[HSE06-D3//r²SCAN+rVV10] HCOOH adsorption on Ge(100)-2×1 with a single Cl on each atom of every dimer, molecular adsorbate, areal density 0.78 nm⁻² (remark: not checked against measurements): adsorbate binding energy E_b (more negative = stronger binding) = -0.45 eV
[RPBE//rev-vdW-DF2] adsorbed Al(C2H5)2I on θ-CuAl2(101) with mixed Al/Cu termination (remark: the same calculation in rev-vdW-DF2 missed its lab check; a bond is so stretched that an adsorbate may be little more than its pieces): adsorption energy ΔE_ads (exothermic negative) = -0.56 eV, formation energy relative to Al(s), CH4(g), HI(g) and H2(g) = 1.67 eV
[HSE06-D3//r²SCAN+rVV10] SiMe3Cl adsorbed on hydroxylated tetragonal SrTiO3(001), SrO-ended, with 3.3 OH that bridge two Sr and 3.3 lattice OH per nm², coverage 0.83 per nm², intact (remark: not checked against measurements; the real surface's reconstruction is left out; the surface is metastable, as it has a lower form; at best metastable, as a reacted form is lower in r2SCAN+rVV10): adsorbate binding energy E_b (more negative = stronger binding) = -0.75 eV
[optB88-vdW//rev-vdW-DF2] adsorbed CH2CCH2 on the silicon-terminated (111) surface of NiSi2 already bearing 5.2 CH3 per square nanometer, surface cell area 1.15 nm² (remark: the same calculation in rev-vdW-DF2 missed its lab check on clean surfaces): adsorption energy ΔE_ads (exothermic negative) = -1.45 eV, weakening of adsorption relative to the clean surface (positive if weaker) = 0.54 eV
[RPBE-D3//r²SCAN+rVV10] HBr adsorbed on α-cristobalite SiO2(101) with 4.9 OCH3 per nm², coverage 0.61 per nm², intact (remark: not checked against measurements; distant slab atoms move, so it may depend on the cell's size; at best metastable, as a reacted form is lower in r2SCAN+rVV10): adsorbate binding energy E_b (more negative = stronger binding) = -0.32 eV
[optB88-vdW//rev-vdW-DF2] SiCl4 on Si-terminated PtSi(011) (cell axes b < a < c) pre-covered with 5.7 Cl/nm², surface cell area 1.58 nm² (remark: the same calculation in rev-vdW-DF2 missed its lab check on clean surfaces; the surface itself rearranges): adsorption energy ΔE_ads (exothermic negative) = -0.40 eV, weakening of adsorption relative to the clean surface (positive if weaker) = 0.11 eV
[optB88-vdW//rev-vdW-DF2] Mo((CH3)3CN)2(N(CH3)2)2 adsorbed on Si-terminated tetragonal MoSi2(112) precovered with 2.4 N(CH3)2 per nm², 1.65 nm² cell (remark: the same calculation in rev-vdW-DF2 missed its lab check on clean surfaces): adsorption energy ΔE_ads (exothermic negative) = -2.47 eV
[r²SCAN+rVV10//rev-vdW-DF2] Si3H8 adsorbed on Co/Si-terminated CoSi(100) precovered with 0.6 iPr-dad per nm², 1.56 nm² cell, iPr-dad: 1,4-diisopropyl-1,4-diazabutadiene (remark: the same calculation in rev-vdW-DF2 missed its lab check on clean surfaces; an adsorbate has partly split; an adsorbed state may be short-lived; it may split as it lands; the slab's lower magnetic state isn't used): adsorption energy ΔE_ads (exothermic negative) = -4.05 eV
[ωB97M-V//r²SCAN+rVV10] W(NtBu)2(NMe2)2 adsorbed on bare β-Si3N4(0001), coverage 0.67 per nm², intact (remark: not checked against measurements; partly dissociated, with a bond stretched by over 18%; the surface is metastable, as it has a lower form): adsorbate binding energy E_b (more negative = stronger binding) = -6.11 eV
[RPBE-D3//r²SCAN+rVV10] SiH2Cl2 on GaN(0001) carrying F at a 3:4 ratio to the top Ga atoms, molecular adsorbate, areal density 0.95 nm⁻² (remark: not checked against measurements; the slab has an unscreened polarization field; at best metastable, as a reacted form is lower in r2SCAN+rVV10; a bond of the surface opens): adsorbate binding energy E_b (more negative = stronger binding) = -1.09 eV
[ωB97M-V//r²SCAN+rVV10] Mo(CO)6 adsorbed on amorphous HfO2 (F: 6.7 nm⁻²), molecular adsorbate, areal density 0.84 nm⁻² (remark: not checked against measurements; one small patch, and a learned potential made the glass; the surface is metastable, as it has a lower form): adsorbate binding energy E_b (more negative = stronger binding) = -0.96 eV
[RPBE-D3//r²SCAN+rVV10] ZnEt2 adsorbed on hydroxylated α-Al2O3(1-102), with 4.1 terminal OH and 4.1 bridging OH per nm², molecular adsorbate, areal density 0.82 nm⁻² (remark: not checked against measurements): adsorbate binding energy E_b (more negative = stronger binding) = -1.06 eV
[RPBE//rev-vdW-DF2] SiH2Cl2* on TaSi2(10-12) (Si-terminated) with 9.2 Cl per nm² pre-adsorbed, surface cell area 1.53 nm² (remark: the same calculation in rev-vdW-DF2 missed its lab check on clean surfaces; the surface itself rearranges; the layer rearranges into a lower form than its reference; it may split as it lands; may include a further rebuilding of the surface; the layer is metastable): adsorption energy ΔE_ads (exothermic negative) = 0.18 eV
[r²SCAN+rVV10] CO on (2×2)-reconstructed InP(100) with one H per surface P dimer, molecular adsorbate, areal density 0.72 nm⁻² (remark: not checked against measurements; at best metastable, as a reacted form is lower in r2SCAN+rVV10; a bond of the surface opens): adsorbate binding energy E_b (more negative = stronger binding) = -0.24 eV
[rev-vdW-DF2] Ir(hfac)(CO)2 adsorbed on Ir(211) precovered with 2.2 Si per nm², 1.82 nm² cell, hfac: hexafluoroacetylacetonate (remark: this method missed its lab check on clean surfaces): adsorption energy ΔE_ads (exothermic negative) = -3.42 eV
[optB88-vdW//rev-vdW-DF2] MoOCl4 adsorbed on Mo(321) with an Si precoverage of 5.4 nm⁻², surface cell area 1.11 nm² (remark: the same calculation in rev-vdW-DF2 missed its lab check on clean surfaces; it may split as it lands): adsorption energy ΔE_ads (exothermic negative) = -4.37 eV, weakening of adsorption relative to the clean surface (positive if weaker) = 2.42 eV
[r²SCAN+rVV10//rev-vdW-DF2] Cl adsorbed at the Si termination of IrSi(011) (b < a < c axis convention) in the presence of 7.6 pre-adsorbed Cl per nm², surface cell area 1.57 nm² (remark: the same calculation in rev-vdW-DF2 missed its lab check on clean surfaces; the layer rearranges into a higher form than its reference, and a lower one may exist): adsorption energy ΔE_ads (exothermic negative) = -2.53 eV, weakening of adsorption relative to the clean surface (positive if weaker) = 1.27 eV
[r²SCAN+rVV10//rev-vdW-DF2] Cu(iPr-amd) adsorbed on Al/Cu-terminated η2-CuAl(001) (axes b < c < a), iPr-amd: N,N'-diisopropylacetamidinate (remark: the same calculation in rev-vdW-DF2 missed its lab check): adsorption energy ΔE_ads (exothermic negative) = -4.74 eV, formation energy relative to Cu(s), CH4(g), NH3(g) and H2(g) = 6.15 eV
[r²SCAN+rVV10//rev-vdW-DF2] HCl* on CoSi2(111) (Si-terminated) with 9.0 Cl per nm² pre-adsorbed, surface cell area 1.12 nm² (remark: the same calculation in rev-vdW-DF2 missed its lab check on clean surfaces; the surface itself rearranges; may include a further rebuilding of the surface): adsorption energy ΔE_ads (exothermic negative) = -0.20 eV, weakening of adsorption relative to the clean surface (positive if weaker) = 0.02 eV
[r²SCAN+rVV10//rev-vdW-DF2] Al(C2H5)2(dmap) adsorbed on Al-terminated NiAl(100), dmap: 1-dimethylamino-2-propoxide (remark: the same calculation in rev-vdW-DF2 missed its lab check): adsorption energy ΔE_ads (exothermic negative) = -2.51 eV, E_form (ref. Al(s), CH4(g), H2O(g), NH3(g), H2(g)) = 4.06 eV
[r²SCAN+rVV10//rev-vdW-DF2] atomic Br on Si-terminated Mo3Si(110) with 17.7 Si per nm² preadsorbed, surface cell area 1.35 nm² (remark: the same calculation in rev-vdW-DF2 missed its lab check on clean surfaces; the search may have missed a lower arrangement of the layer): adsorption energy ΔE_ads (exothermic negative) = -3.13 eV, weakening of adsorption relative to the clean surface (positive if weaker) = -0.16 eV
[r²SCAN+rVV10//rev-vdW-DF2] H2 adsorbed on Ni/Si-terminated NiSi(111) precovered with 1.9 ethylcyclopentadienyl groups per square nanometre, surface cell area 1.54 nm² (remark: the same calculation in rev-vdW-DF2 missed its lab check on clean surfaces): adsorption energy ΔE_ads (exothermic negative) = -0.08 eV
[rev-vdW-DF2] Ti(N(CH3)2)2Cl2 adsorbed on Al-terminated Al3Ti(110) precovered with 17.1 H per nm², surface cell area 1.4 nm² (remark: this method missed its lab check on clean surfaces; the layer rearranges into a higher form than its reference, and a lower one may exist; the search may have missed a lower arrangement of the layer): adsorption energy ΔE_ads (exothermic negative) = -1.33 eV, weakening of adsorption relative to the clean surface (positive if weaker) = 0.84 eV
[RPBE//rev-vdW-DF2] C2H2 adsorbed on Al/Ir-terminated IrAl(110) precovered with 15.6 Al per nm², 1.02 nm² cell (remark: the same calculation in rev-vdW-DF2 missed its lab check on clean surfaces): adsorption energy ΔE_ads (exothermic negative) = -1.40 eV, weakening of adsorption relative to the clean surface (positive if weaker) = 0.68 eV
[rev-vdW-DF2] atomic F adsorbed on Si-terminated MnP-type RhSi(011) (axes b < a < c) precovered with 7.6 F per nm², 1.58 nm² cell (remark: this method missed its lab check on clean surfaces; the surface itself rearranges; the layer rearranges into a higher form than its reference, and a lower one may exist; an adsorbed state may be short-lived; the search may have missed a lower arrangement of the layer): adsorption energy ΔE_ads (exothermic negative) = -4.97 eV, weakening of adsorption relative to the clean surface (positive if weaker) = 0.52 eV
[rev-vdW-DF2] H2O on the Ru(0001) surface at a hexafluoroacetylacetonate precoverage of 1.3 nm⁻², 1.59 nm² cell, hfac: hexafluoroacetylacetonate (remark: this method missed its lab check on clean surfaces): adsorption energy ΔE_ads (exothermic negative) = -1.19 eV
[r²SCAN+rVV10//rev-vdW-DF2] adsorbed CO2 on the silicon-terminated (210) surface of HfSi (indexed with b < c < a) (remark: the same calculation in rev-vdW-DF2 missed its lab check): adsorption energy ΔE_ads (exothermic negative) = -1.51 eV, formation energy relative to H2O(g), CH4(g) and H2(g) = 0.82 eV
[RPBE] AsH3 adsorbed on bare Ti-terminated TiN(111), molecular adsorbate, areal density 1.08 nm⁻² (remark: the same calculation in r2SCAN+rVV10 missed its lab check; the slab's magnetism is unchecked; at best metastable, as a reacted form is lower in r2SCAN+rVV10): adsorbate binding energy E_b (more negative = stronger binding) = -0.53 eV
[rev-vdW-DF2] Ru(EtCp)2 adsorbed on Al-terminated RuAl(100) precovered with 6.2 CH3 per nm², surface cell area 1.61 nm² (remark: this method missed its lab check on clean surfaces): adsorption energy ΔE_ads (exothermic negative) = -0.78 eV
[optB88-vdW//rev-vdW-DF2] HCHO adsorbed on Rh(111) with an F precoverage of 11.9 nm⁻², surface cell area 1.01 nm² (remark: the same calculation in rev-vdW-DF2 missed its lab check on clean surfaces): adsorption energy ΔE_ads (exothermic negative) = -1.28 eV, weakening of adsorption relative to the clean surface (positive if weaker) = -0.17 eV
[RPBE//rev-vdW-DF2] Si2H6* on NbSi2(10-12) (Si-terminated) with 6.5 Br per nm² pre-adsorbed, surface cell area 1.53 nm² (remark: the same calculation in rev-vdW-DF2 missed its lab check on clean surfaces; the surface itself rearranges; an adsorbed state may be short-lived): adsorption energy ΔE_ads (exothermic negative) = 0.23 eV
[rev-vdW-DF2//r²SCAN+rVV10] MoO2Cl2 adsorbed on bare 4H-SiC(11-20), coverage 0.93 per nm², intact (remark: the same calculation in r2SCAN+rVV10 missed its lab check; partly dissociated, with a bond stretched by over 18%): adsorbate binding energy E_b (more negative = stronger binding) = -4.34 eV